Calculated properties

| Formula | Symmetry | Case | Theory | Remark | Result |
|---|---|---|---|---|---|
| Ag₅AuIn₂ | #21 | -1.6% uniaxial strain parallel to [010] | DFT-PBE | doubtful: the k-mesh, or the interpolation on it, may be too coarse | density of states within about 0.2 eV of the Fermi level 0.306 states/eV per atom |
| FePtNi₆ | #25 | (001)-plane biaxial strain: -1% | EAM (force field) | - | volume 11 Å³ per atom |
| ordered Sn₀.₅Si₀.₅O₂ | #9 | -1% uniaxial strain parallel to [100] | DFT-PBE | - | longest distance from Si to its first shell of neighbours 1.640 Å; mean transverse strain 0.471 % |
| CsHgSbSe₃ | #36 | (100)-plane biaxial strain: +1% | DFT (LDA) | - | volume 30 Å³ per atom |
| In₃GaAl₂N₆ | #8 | (100)-plane biaxial strain: +2% | PBE+D3 | - | mean electron effective mass 0.11 electron masses |
| indium(II) telluride | #12 | with the lattice vectors of InSe | PBE+D3(BJ) | - | lowest optical phonon at the zone centre (negative if imaginary) 32.49 cm⁻¹ |
| SrSnO3 | Imma | - | DFT-PBE | - | energy relative to the I4/mcm structure -6.65 meV/atom |
| NaLiSe | #216 | - | GW (G0W0 from PBE) | - | computed smallest direct gap 4.086 eV |
| Ti₃NbN₄ | #221 | - | SevenNet-l3i5 (machine-learned potential) | - | formation energy -1.6 eV per atom |
| NbSeS | #164 | - | r2SCAN+D3(BJ) | - | formation energy -1.1 eV per atom |
| HfZr3Se8 | C2/m | - | DFT-PBEsol | - | computed band gap 0.0 eV |
| W₂MoReTe₈ | #6 | (001)-plane biaxial strain: +0.8% | PBE+D3(BJ) | - | density of states within about 0.4 eV of the Fermi level 0.410 states/eV per atom; energy relative to the unstrained cell 1.276 meV/atom; mean in-plane stress, positive in tension 1.082 GPa |
| CoPtPd | #156 | - | PET-OMat-S (machine-learned potential) | - | volume 14 Å³ per atom |
| ordered GaSe₀.₇₅S₀.₂₅ | #156 | +1.2% shear, axes [112̄0] and [0001] | r2SCAN+D3(BJ) | - | computed smallest direct gap 1.456 eV |
| TiNbSi₄ | #22 | - | DFT-r2SCAN | - | density of states within about 0.2 eV of the Fermi level 0.241 states/eV per atom |
| Ta₆O₁₃ | #12 | - | SevenNet-0 (machine-learned potential) | without LO-TO splitting | highest zone-center phonon frequency 776 cm⁻¹ |